{"compound": "Ni at the coincidence interface between Cu(111) and bcc Ta(110)", "system": "one solute atom per 0.78 nm², matched at 14:10 surface cells, rotated by 10.2°, Ta strained by 3.1% and -2.7%", "method": "r2SCAN meta-GGA", "remark": "this method missed its lab check; an idealized interface, with no sites tried inside the Ta; the conductor would break within itself first", "change in Griffith work of interfacial separation per solute atom (Rice-Wang, negative if embrittling), solute on the copper fracture surface [eV]": 0.32, "ΔW_sep (solute on the Cu fracture surface) [J/m2]": 0.07}
{"compound": "AlMe2Cl adsorbed on InP(100)-(2×2), ending in P dimers with one H each", "system": "coverage 0.72 per nm², intact", "method": "RPBE-D3//r2SCAN+rVV10", "remark": "not checked against measurements; at best metastable, as a reacted form is lower in r2SCAN+rVV10", "E_ad with ½ E([AlMe2Cl]2) as the gas-phase reference [eV]": -0.69}
{"compound": "bare amorphous InGaZnO4", "system": "C atom (bonded to 3 H and N; one of 6 alike) of intact adsorbed HfCp(NMe2)3, coverage 0.86 per nm²", "method": "r2SCAN ΔSCF on r2SCAN+rVV10 geometries", "remark": "not checked against measurements; one small patch, and a learned potential made the glass", "ΔBE(C 1s) vs. C bonded to 3 H and 1 N in HfCp(NMe2)3(g) [eV]": 0.26, "initial-state contribution to ΔE_B(C 1s), referenced to the C site with one N and 3 H neighbors in Hf(C5H5)(NMe2)3(g) [eV]": 1.28, "final-state (relaxation) contribution to the C 1s binding-energy shift vs C bound to 3 H and one N in gaseous CpHf(NMe2)3 [eV]": -1.02}
{"compound": "Zn-doped Σ9 (221)[1-10] symmetric tilt grain boundary of fcc Cu", "system": "substituting on the most compressed Cu site, one solute atom per 0.77 nm²", "method": "r2SCAN meta-GGA", "remark": "this method missed its lab check", "dopant or impurity segregation energy, bulk Cu substitutional site as zero (negative if trapped) [eV]": 0.04}
{"compound": "beta-Ga2O3", "space_group": "#12", "system": "Au replacing Ga, octahedral Ga site, charge +2, no free-carrier scattering, 1e20 defects/cm³", "method": "r2SCAN + T-matrix and Boltzmann transport", "remark": "this method missed its lab check on dopants that give free carriers; the defect's scattering is probably a little low", "average inverse relaxation time for phonon-defect scattering at 1.5 THz (force-constant change ΔK only) [ns⁻¹]": 1.2, "average inverse relaxation time for phonon-defect scattering at 2 THz (force-constant change ΔK only) [ns⁻¹]": 5.1, "average inverse relaxation time for phonon-defect scattering at 3 THz (force-constant change ΔK only) [ns⁻¹]": 24, "average inverse relaxation time for phonon-defect scattering at 4 THz (force-constant change ΔK only) [ns⁻¹]": 52, "average inverse relaxation time for phonon-defect scattering at 6 THz (force-constant change ΔK only) [ns⁻¹]": 75}
{"compound": "PtAl", "space_group": "P213", "system": "free-standing 0.75 nm diameter [111] nanowire, 26 atoms per repeat, as Al13Pt13", "method": "PBEsol on rescaled r2SCAN geometries", "remark": "partly reconstructed from the ideal cut", "N(E_F) [states/(eV atom)]": 0.393}
{"compound": "bixbyite In2O3", "space_group": "#206", "system": "Zn replacing In, on the 24d site with 6 O neighbours at a mean 2.19 Å", "method": "r2SCAN with HSE06 band edges", "remark": "such peaks were too low in GaN; this method missed its lab check on levels", "peak emission energy E_em for electron capture at charge 0 (if radiative) [eV]": 0.81}
{"compound": "vacancy-compensated Gd-doped HfO2 (monoclinic, P21/c) with 12.5% Gd on cation sites and 3.12% vacancies on O sites", "system": "clamped to the polar phase's (111) plane at +2% biaxial strain, in its own lowest orientation, one quasi-random Hf28Gd4O62 cell", "method": "r2SCAN+rVV10", "remark": "not checked against measurements", "mean strain-clamped static permittivity, electronic plus ionic": 18.2, "static κ normal to the film at fixed strain, with the long axis about 55° and the 2-fold axis about 55° off the film normal and the normal in the obtuse angle": 18.7, "direction-averaged optical permittivity": 4.60, "smallest principal component of the clamped static dielectric tensor": 15.8, "intermediate principal low-frequency dielectric constant at constant strain, ionic plus electronic": 18.7, "highest principal static relative permittivity at constant strain": 19.9}
{"compound": "gallium arsenide (GaAs)", "space_group": "#216", "system": "primary As recoil, bonded to 4 Ga, 144-atom cell at 0 K, kicked along [-0.2 -1 -0.57], 29° from pointing at a bonded neighbour, on a line that passes 1.2 Å from the Ga atom 2.1 Å ahead, one trajectory after a recoil of 22.6 eV", "method": "PBEsol on r2SCAN geometries", "remark": "not checked against measurements", "trajectory's peak potential energy above that of the defect-free crystal [eV]": 15.97}
{"compound": "beta-Si3N4", "space_group": "#176", "system": "Mn replacing Si, in its lowest form at each charge", "method": "HSE06 hybrid DFT", "remark": "not checked against measurements", "acceptor ionization energy (0/−) [eV]": 1.52, "pressure coefficient of ε(0/-1) − E_V [meV/GPa]": 21, "shift per unit pressure of the (0/-1) trap depth measured from the conduction band edge, E_C − E_T [meV/GPa]": -7}
{"compound": "gaseous SnMe2(OMe)", "system": "name: methoxodimethyltin", "method": "binary-encounter-Bethe (BEB) theory on Hartree-Fock orbitals with an ωB97M-V threshold", "remark": "not checked against measurements", "electron-impact TICS at 50 eV [Å²]": 13.5, "electron-impact TICS at 70 eV [Å²]": 14.2, "electron-impact TICS at 100 eV [Å²]": 13.7, "electron-impact TICS at 200 eV [Å²]": 10.8, "electron-impact TICS at 500 eV [Å²]": 6.27, "electron-impact TICS at 1000 eV [Å²]": 3.79}
{"compound": "reaction Ir(acac)(CO)* → Ir(CO)* + acac* on Si-terminated IrSi(011) (axes b < a < c)", "system": "acac: acetylacetonate", "method": "optB88-vdW//rev-vdW-DF2", "remark": "this method puts whole depositions too far uphill", "reaction energy for separately adsorbed reactants and products [eV]": 0.17}